DFT results

r2SCAN meta-GGA run on MgAu2Ge in P21/m, monoclinic finished: reflectance (450 nm) = 70 %, reflectance (550 nm) = 69 %, reflectance (633 nm) = 64 %, reflectance (650 nm) = 63 %
r2SCAN meta-GGA run on Y2Pt8Sb in Amm2, orthorhombic finished: states at the Fermi level = 0.42 per eV per atom
r²SCAN+U run on CoReO4 in Cmmm finished: volume = 10.8 Å³ per atom
r2SCAN meta-GGA run on LaMgAl in P63/mmc, hexagonal finished: field gradient Vzz (La) = -10.0 ×10²¹ V/m², field gradient's asymmetry (La) = 0.00, quadrupole coupling size (La) = 49.9 MHz, highest NQR line (La) = 10.7 MHz, field gradient Vzz (Mg) = 0.17 ×10²¹ V/m², field gradient's asymmetry (Mg) = 0.00